Formula, Space group, Method, Result
(TeCl3)(AsF6), "P21/c, monoclinic", r2SCAN+rVV10, mean Bader effective charge Q_B of As 3.25 e; mean Bader effective charge Q_B of Te 2.03 e; mean Bader effective charge Q_B of Cl -0.37 e; mean Bader effective charge Q_B of F -0.70 e
MnNi3Zn4, "Immm, orthorhombic", DFT-r2SCAN, bulk modulus B_0 145 GPa
MnIn2Br4, "Fddd, orthorhombic", r2SCAN+U+rVV10, largest sphere-integrated spin magnetisation 4.40 μ_B
PbRe2O8, "P31m, trigonal", r2SCAN with spin–orbit coupling, spin-orbit-induced spin splitting in the valence band 0.00 meV; linear-in-k valence-band spin-splitting parameter 0.07 eV Å; conduction-band spin splitting 0.00 meV
Mg4In3Bi2, P-1, r2SCAN+rVV10, volume-normalized absorption cross section of a small nanosphere in water (400–700 nm) 8.7 μm²/μm³; volume-normalized absorption cross section of a small nanosphere in water (700–1350 nm) 2.1 μm²/μm³
Ba2LaBiO6, "R-3, rhombohedral", r2SCAN with spin–orbit coupling, spin-orbit-induced spin splitting in the valence band 0.00 meV; linear-in-k valence-band spin-splitting parameter 0.00 eV Å; conduction-band spin splitting 0.00 meV; SOC-induced spin-splitting parameter α (conduction band) 0.00 eV Å
SrScH5, "C2/c, monoclinic", DFT-r2SCAN, m_h* (8° from a) 0.76 mₑ; effective hole mass parallel to b 1.0 mₑ; hole effective mass at 8° from the c* axis 1.2 mₑ
chalcopyrite BeGeAs2, -, DFT-r2SCAN, 11 component of the elastic stiffness tensor in Voigt notation 134 GPa; 12 component of the elastic stiffness tensor in Voigt notation 49.1 GPa; 13 component of the elastic stiffness tensor in Voigt notation 47.1 GPa; 33 component of the elastic stiffness tensor in Voigt notation 137 GPa; 44 component of the elastic stiffness tensor in Voigt notation 70.6 GPa; 66 component of the elastic stiffness tensor in Voigt notation 71.6 GPa
Sr4In3Si, "Pmm2, orthorhombic", DFT-r2SCAN, plasma frequency 1.53 eV; root mean square (RMS) electron velocity on the Fermi surface 3.35 ×10⁵ m/s; bulk resistivity × electron mean free path 79.8 ×10⁻¹⁶ Ω m²; minimum plasma frequency 0.50 eV; largest principal value of ω_p 1.93 eV; ρ_0λ along the best axis 50.9 ×10⁻¹⁶ Ω m²
FeRh6Pt, "P4/mmm, tetragonal", DFT-r2SCAN, bulk modulus B_0 262 GPa
V3O5F, P21, DFT-HSE06, theoretical band gap E_g 1.08 eV
UTe4Br5, "P-1, triclinic", r2SCAN+rVV10, average Bader volume of U 19.8 Å3; average Bader volume of Te 37.1 Å3; average Bader volume of Br 36.4 Å3
Mg4In10Ga, I4/m, DFT-r2SCAN, width of the photon-energy range with hyperbolic dispersion 0.00 eV; mean imaginary dielectric constant ε₂ due to interband transitions at wavelengths of 800 to 2500 nm 76
SrMn3Al9, "C2/m, monoclinic", DFT-r2SCAN, 11 component of the elastic stiffness tensor in Voigt notation 161 GPa; 12 component of the elastic stiffness tensor in Voigt notation 40.1 GPa; 13 component of the elastic stiffness tensor in Voigt notation 23.9 GPa; 22 component of the elastic stiffness tensor in Voigt notation 143 GPa; 23 component of the elastic stiffness tensor in Voigt notation 53.3 GPa; 33 component of the elastic stiffness tensor in Voigt notation 166 GPa
Ba2YFeO5, P21/c, r2SCAN+U shifted to the HSE06 gap, index of refraction at 589 nm for light polarized 10° from the c-axis 1.96; refractive index at 589 nm nearly normal to the ac plane 1.96; refractive index at 589 nm for light polarized almost perpendicular to the bc plane 1.99
Ba2InBi2, "P4/mbm, tetragonal", r2SCAN+rVV10, λ_dip (reflectance) 600 nm; R at the reflectance dip 40 %
Li2PaWO6, "P-1, triclinic", DFT-r2SCAN, magnitude of m_s(W) with SOC 0.35 μ_B; total spin magnetization with SOC 0.94 μB per formula unit
K2LiTlSb2, "Ibam, orthorhombic", r2SCAN+rVV10, volume 32.0 Å3/atom
Ba2ZrSeS3, Immm, r2SCAN+rVV10, 44 component of the elastic stiffness tensor in Voigt notation 21.6 GPa; 55 component of the elastic stiffness tensor in Voigt notation 21.2 GPa; 66 component of the elastic stiffness tensor in Voigt notation 21.3 GPa
Pd8Ge, I4/mmm, DFT-r2SCAN, occupation n_4d per Pd atom 9.3; occupied Pd 4d band center relative to the Fermi level -2.62 eV; occupation n_4s per Ge atom 1.4; occupied Ge 4s band center relative to the Fermi level -9.12 eV; occupation n_4p per Ge atom 2.5; occupied Ge 4p band center relative to the Fermi level -4.38 eV
Ta8NbMo2, "C2/m, monoclinic", DFT-r2SCAN, D(E_F) with spin-orbit interaction 1.01 per eV per atom
MgTi2Pt2, "P4/mbm, tetragonal", DFT-r2SCAN, D(E_F) with spin-orbit interaction 0.45 per eV per atom; cohesive energy per atom with spin-orbit coupling (SOC) 5.09 eV per atom
ScInSn2Cl8, "P-1, triclinic", r2SCAN+rVV10, minimum scandium–chlorine bond distance d_min 2.45 Å; minimum tin–chlorine bond distance d_min 2.56 Å; minimum indium–chlorine bond distance d_min 3.08 Å
Gd10C4Cl17, P-1, r2SCAN+rVV10, 11 component of the elastic stiffness tensor in Voigt notation 70.6 GPa; 12 component of the elastic stiffness tensor in Voigt notation 10.5 GPa; 13 component of the elastic stiffness tensor in Voigt notation 16.6 GPa; 22 component of the elastic stiffness tensor in Voigt notation 70.9 GPa; 23 component of the elastic stiffness tensor in Voigt notation 12.4 GPa; 33 component of the elastic stiffness tensor in Voigt notation 53.3 GPa